First-principles data

At the GW (G₀W₀@PBE) level, sinoite (disilicon dinitride oxide) (ε_biax = -3% in the (001) plane) shows a calculated band gap E_g of 7.6 eV.
At the DFT (r2SCAN) level, InGa5As3Bi3 (space group P3m1) (at the lattice parameters of InGa5As3Sb3) shows a calculated band gap E_g of 0.0 eV.